{"formula": "β-Si3N4", "sg": "P6_3/m", "case": "Pt interstitial, spin magnetic moments of 0 and 1 μB in charge states 0 and -1, respectively", "xc": "DFT-r2SCAN", "remark": "one charge is never the lowest (negative U); this method missed its lab check", "transition level above valence band (0/-1) [eV]": 3.37, "transition level below conduction band (0/-1) [eV]": 1.62}
{"formula": "a-Ga-Zn-O (Ga:Zn = 1:2) containing an O_i defect", "case": "site that forms a peroxide in charge state 0, with one O bonded to Ga at 1.89 Å and Zn at 2.03 Å and the other to Zn at 2.05, 2.23 and 2.24 Å", "xc": "DFT-HSE06", "remark": "a learned potential made the glass; not checked against measurements, and a related check on crystals missed; one site in one model", "transition level above valence band (0/-2) [eV]": 1.39}
{"formula": "diamond cubic Si", "sg": "Fd-3m", "case": "pair made of a Cr interstitial and substitutional B, ground-state structure at each charge state q", "xc": "DFT-HSE06", "transition level above valence band (+1/0) [eV]": 0.09, "pressure coefficient of the transition level's height above the valence band (+1/0) [meV/GPa]": -2, "pressure coefficient of the transition level's depth below the conduction band (+1/0) [meV/GPa]": -16}
{"formula": "WO3", "sg": "P2_1/c", "case": "Al atom occupying a W lattice site", "xc": "DD-RSH-CAM", "remark": "a charge may not be stable", "transition level above valence band (+2/+1) [eV]": 1.89, "transition level below conduction band (+2/+1) [eV]": 1.98, "transition level above valence band (+1/0) [eV]": 2.04, "transition level below conduction band (+1/0) [eV]": 1.83}
{"formula": "3C-SiC", "sg": "F-43m", "case": "B on Si's site", "lab value": "SiC (3C, F-43m): defect level above the valence band = 0.735 eV (for B, 300 K, acceptor), defect level above the valence band = 0.3 eV (for B, acceptor, shallow level)", "xc": "r2SCAN with HSE06 band edges + a hydrogenic model with r2SCAN's band mass", "remark": "this method missed its lab check", "transition level above valence band (0/-1) [eV]": 0.18, "transition level below conduction band (0/-1) [eV]": 2.05}
{"formula": "an extra Tl atom in organosilicate glass (SiCOH) with CH2 as a quarter of its bridges", "case": "mean over cells' lowest sites", "xc": "DFT-r2SCAN", "remark": "not checked against measurements; the glass is a bond-switching model", "transition level above valence band (+1/0) [eV]": 3.81}
{"formula": "Cr_Mo defect in a free-standing 2H-MoTe2 monolayer", "xc": "r2SCAN+rVV10", "remark": "such values missed their lab check", "transition level above valence band (-1/-2) [eV]": 1.64, "transition level below conduction band (-1/-2) [eV]": -0.46, "transition level relative to the vacuum level (-1/-2) [eV]": -3.44}
{"formula": "substrate-free 1L h-BN with one adsorbed Cl atom", "xc": "DFT-HSE06", "remark": "such values missed their lab check", "transition level above valence band (+1/0) [eV]": -0.26, "transition level relative to the vacuum level (+1/0) [eV]": -6.83, "transition level above valence band (0/-1) [eV]": 2.21, "transition level relative to the vacuum level (0/-1) [eV]": -4.36}
{"formula": "zincblende GaSb", "sg": "F-43m", "case": "H atom occupying a Sb lattice site", "xc": "DD-RSH-CAM", "remark": "an unsure finite-size correction; spin-orbit coupling matters here, and is left out", "transition level above valence band (0/-2) [eV]": 0.39, "transition level below conduction band (0/-2) [eV]": 0.62}
{"formula": "zincblende AlAs", "case": "Ir atom occupying an Al lattice site", "xc": "r2SCAN with HSE06 band edges", "remark": "spin-orbit coupling matters here, and is left out; less sure for a partly filled d or f shell", "transition level above valence band (0/-1) [eV]": 1.59, "transition level below conduction band (0/-1) [eV]": 0.49}
{"formula": "GaAl7N8", "sg": "Cm", "case": "Na on Ga's site, an ordered alloy", "xc": "DFT-HSE06", "remark": "the host's gap may be too narrow", "transition level above valence band (-1/-2) [eV]": 1.84, "transition level below conduction band (-1/-2) [eV]": 3.39}
{"formula": "Sn-substitutional In in freestanding ML SnO", "xc": "dielectric-dependent range-separated hybrid r2SCAN", "remark": "such values missed their lab check", "transition level above valence band (+1/0) [eV]": 1.41, "transition level below conduction band (+1/0) [eV]": 4.21, "transition level relative to the vacuum level (+1/0) [eV]": -5.65, "transition level above valence band (0/-1) [eV]": 2.73, "transition level below conduction band (0/-1) [eV]": 2.89, "transition level relative to the vacuum level (0/-1) [eV]": -4.33}
{"formula": "In-substitutional Na in freestanding ML InSe", "xc": "DFT-HSE06", "remark": "the same atoms are lower as another defect; such values missed their lab check", "transition level above valence band (0/-1) [eV]": 1.49, "transition level below conduction band (0/-1) [eV]": 0.78, "transition level relative to the vacuum level (0/-1) [eV]": -4.94}
{"formula": "Cu on W's site in free-standing monolayer 2H-WSe2", "xc": "r2SCAN+rVV10", "remark": "such values missed their lab check", "transition level above valence band (+1/0) [eV]": 0.08, "transition level below conduction band (+1/0) [eV]": 1.62, "transition level relative to the vacuum level (+1/0) [eV]": -5.26, "transition level above valence band (0/-1) [eV]": 0.95, "transition level below conduction band (0/-1) [eV]": 0.75, "transition level relative to the vacuum level (0/-1) [eV]": -4.40}
{"formula": "zincblende Ge0.5Si0.5", "sg": "F-43m", "case": "K atom occupying a Si lattice site", "xc": "DFT-HSE06", "remark": "not converged with the cell's size", "transition level above valence band (+1/0) [eV]": 0.38, "transition level below conduction band (+1/0) [eV]": 0.71, "transition level above valence band (0/-1) [eV]": 0.74, "transition level below conduction band (0/-1) [eV]": 0.36}
{"formula": "monoclinic HfO2", "sg": "P2_1/c", "case": "Au interstitial", "xc": "G0W0 from r2SCAN + r2SCAN relaxation energies", "remark": "a lower state may be missing; spin-orbit coupling matters here, and is left out; less sure for a partly filled d or f shell; the carriers may be the host's own; an unsure finite-size correction; a charge may not be stable; the host's gap may be too narrow; not converged with the cell's size; not checked against measurements", "transition level above valence band (+3/+2) [eV]": 2.02}
{"formula": "ordered In0.125Al0.875N", "sg": "Cm", "case": "Ta atom occupying an In lattice site, alloy with an ordered atomic arrangement", "xc": "DD-RSH-CAM", "remark": "spin-orbit coupling matters here, and is left out; less sure for a partly filled d or f shell", "transition level above valence band (+2/+1) [eV]": 3.88, "transition level below conduction band (+2/+1) [eV]": 1.35, "transition level above valence band (+1/0) [eV]": 4.68, "transition level below conduction band (+1/0) [eV]": 0.55}
{"formula": "cristobalite-like GeSe2", "sg": "I-42d", "case": "Ga on Ge's site", "xc": "r2SCAN+rVV10 with HSE06 band edges + a polaron self-interaction correction", "remark": "may be too deep; a charge may not be stable; this method missed its lab check", "transition level above valence band (0/-1) [eV]": 0.42, "transition level below conduction band (0/-1) [eV]": 1.96}
{"formula": "C on S's site in free-standing monolayer MoS2 (2H) under 2% biaxial tension", "xc": "r2SCAN+rVV10", "remark": "such values missed their lab check", "transition level above valence band (0/-1) [eV]": 1.17, "transition level below conduction band (0/-1) [eV]": 0.13, "transition level relative to the vacuum level (0/-1) [eV]": -4.85}
{"formula": "corundum-type Ga2O3", "case": "P atom occupying an O lattice site", "xc": "DFT-HSE06", "remark": "an unsure finite-size correction; the host's gap may be too narrow; not checked against measurements", "transition level above valence band (+7/+5) [eV]": 2.03, "transition level below conduction band (+7/+5) [eV]": 2.61}
{"formula": "a-Ga-Zn-O (Ga:Zn = 1:1) containing an O_i defect", "case": "site forming a peroxide in charge state 0, one O bonded to Ga (1.91 Å) and Zn (2.00 Å), the other to Ga (1.89 Å) and Zn (2.32 Å)", "xc": "DFT-HSE06", "remark": "a learned potential made the glass; not checked against measurements, and a related check on crystals missed; one site in one model", "transition level above valence band (0/-2) [eV]": 1.44}
{"formula": "wurtzite GaN", "case": "antisite N on the Ga sublattice, net spin moment: 0 μB for charge 0, 1 μB for charge -1, metastable defect configuration for charge 0", "xc": "DFT-r2SCAN", "remark": "this method missed its lab check", "transition level above valence band (0/-1) [eV]": 1.76, "transition level below conduction band (0/-1) [eV]": 0.60}
{"formula": "hexagonal La2O3", "case": "Au interstitial", "xc": "G0W0 from r2SCAN + r2SCAN relaxation energies", "remark": "a lower state may be missing; spin-orbit coupling matters here, and is left out; less sure for a partly filled d or f shell; r2SCAN misplaces the host's 4f levels; the host's gap may be too narrow; not converged with the cell's size; not checked against measurements", "transition level above valence band (+3/+1) [eV]": 1.23, "transition level above valence band (+1/-1) [eV]": 2.98}
{"formula": "ZnInGaO4", "sg": "R3m", "case": "Ca on Ga's site", "xc": "DD-RSH-CAM", "remark": "a lower state may be missing; the host's gap may be too wide; this method missed its lab check", "transition level above valence band (0/-1) [eV]": 1.89, "transition level below conduction band (0/-1) [eV]": 2.57}
{"formula": "an adatom of W on the Se face on free-standing monolayer WSSe (Janus 2H)", "xc": "r2SCAN+rVV10", "remark": "the same atoms are lower as another defect; such values missed their lab check", "transition level above valence band (+1/0) [eV]": 0.31, "transition level below conduction band (+1/0) [eV]": 1.54, "transition level relative to the vacuum level (+1/0) [eV]": -5.36, "transition level above valence band (0/-1) [eV]": 2.08, "transition level below conduction band (0/-1) [eV]": -0.23, "transition level relative to the vacuum level (0/-1) [eV]": -3.58}
{"formula": "zincblende BP", "case": "Fe interstitial", "xc": "DFT-HSE06", "remark": "a lower state may be missing; less sure for a partly filled d or f shell; this method missed its lab check", "transition level above valence band (+1/0) [eV]": 0.61, "transition level below conduction band (+1/0) [eV]": 1.35}
{"formula": "Si on an outer site of N in free-standing monolayer WSi2N4", "xc": "rev-vdW-DF2", "remark": "a shallow level, mostly set by the cell's size; depends on the cell's size; such values missed their lab check", "transition level above valence band (0/-1) [eV]": 0.38, "transition level below conduction band (0/-1) [eV]": 1.70, "transition level relative to the vacuum level (0/-1) [eV]": -4.97}
{"formula": "cubic InP", "sg": "F-43m", "case": "Re atom occupying an In lattice site", "xc": "DFT-HSE06", "remark": "spin-orbit coupling matters here, and is left out; less sure for a partly filled d or f shell; a charge may not be stable", "transition level above valence band (+2/+1) [eV]": 0.15, "transition level below conduction band (+2/+1) [eV]": 1.27}
{"formula": "zincblende GaP", "sg": "F-43m", "case": "As interstitial", "xc": "r2SCAN with HSE06 band edges", "remark": "a lower state may be missing", "transition level above valence band (0/-1) [eV]": 1.35, "transition level below conduction band (0/-1) [eV]": 0.91}
{"formula": "P on Te's site in free-standing monolayer 2H-WTe2", "xc": "dielectric-dependent range-separated hybrid r2SCAN", "remark": "such values missed their lab check", "transition level above valence band (+1/0) [eV]": 0.11, "transition level below conduction band (+1/0) [eV]": 1.79, "transition level relative to the vacuum level (+1/0) [eV]": -5.09, "transition level above valence band (0/-1) [eV]": 0.75, "transition level below conduction band (0/-1) [eV]": 1.16, "transition level relative to the vacuum level (0/-1) [eV]": -4.46}
{"formula": "α-Al2O3", "sg": "R-3c", "case": "Cd on Al's site, in its lowest form at each charge", "xc": "DFT-r2SCAN", "remark": "not checked against measurements", "transition level above valence band (+1/0) [eV]": 0.52, "pressure coefficient of the transition level's height above the valence band (+1/0) [meV/GPa]": 2, "pressure coefficient of the transition level's depth below the conduction band (+1/0) [meV/GPa]": 48}
{"formula": "monoclinic ZrO2", "sg": "P2_1/c", "case": "C interstitial, ground-state structure at each charge state q", "xc": "DFT-HSE06", "remark": "not checked against measurements", "transition level above valence band (+4/+2) [eV]": 2.47, "pressure coefficient of the transition level's height above the valence band (+4/+2) [meV/GPa]": -30, "pressure coefficient of the transition level's depth below the conduction band (+4/+2) [meV/GPa]": 26}